First-principles data

With r2SCAN+rVV10, we obtain for a surface Al atom (bonded to F and 3 O; 1.6 Å below the adsorbate-free surface's top heavy atom) beside intact adsorbed AlEt3 on amorphous Al2O3 with a surface fluorine density of 7.2 nm⁻² (coverage 0.90 × 10¹⁴ cm⁻²) (remark: one small patch, and a learned potential made the glass; the surface is metastable, as it has a lower form; partly dissociated, with a bond stretched by over 18%; a bond of the surface opens) a bond length Al-F of 1.66 Å, a shortest bond length Al-O of 1.77 Å and a longest bond length Al-O of 1.85 Å.